We ran LDA on r2SCAN+rVV10 geometries on a wurtzite Al<sub>0.67</sub>Sc<sub>0.33</sub>N(0001) film sandwiched between Ti-terminated TiN(111) electrodes under short-circuit conditions (8 cation planes thick, ordered alloy with zigzag chains of the rarer cation, rock-salt TiN strained to fit the film, abrupt single-domain model, polarized from bottom to top, with one N vacancy in the outermost layer at the top interface, one per 55 Å², neutral cell) (remark: not checked against measurements; the electrode is strained by up to 5.6%) and found that its VFE (uncorrected, relative to N<sub>2</sub> at 0 K) is 3.33 eV.
When anatase TiO<sub>2</sub>(001), initially without adsorbates, modified by swapping 7.0 O per square nanometre for 2 Cl apiece (periodic surface cell, 1.28 nm² in area) is calculated with HSE06//r2SCAN+rVV10 (remark: a rebuilt layer, which a real surface needn't reach; the starting surface has a lower form), the energy of the highest occupied electronic state in the slab's upper half, with the vacuum level at zero is -9.01 eV and the E<sub>CBM</sub> − E<sub>vac</sub> for the slab's top half is -5.83 eV.
When Be migration by the interstitial mechanism in θ-Al2O3 (C2/m) (path: the lowest for long-range travel along one line, charge +2) is calculated with PBEsol (remark: a rival form or path lies close; not checked against measurements), the activation volume for migration (positive when the barrier increases with pressure) is -1.3 Å3, the slope of migration energy vs. tensile biaxial strain in the (001) plane is 140 meV/% and the strain derivative of the migration barrier for uniaxial stress along [100] (tensile strain positive) is 108 meV/%.
We ran r2SCAN on r2SCAN+rVV10 geometries on a W atom (bonded to 6 F, and to N and Ta of the surface) of intact adsorbed WF6 on clean (100) facet of the cubic polymorph of TaN (distorted structure) (areal coverage of 0.65 per square nanometer) (remark: the thin slab distorts; the surface is metastable, as it has a lower form; a lower magnetic state wasn't used; a bond of the surface opens) and found that its atoms-in-molecules (AIM) charge on W in the ground state is 2.25 e, its QTAIM charge of W in the presence of the core hole, including the hole's charge is 1.95 e and its increase in the adsorbate's Bader electron population with the core hole (an overestimate of the charge transfer) is 1.13.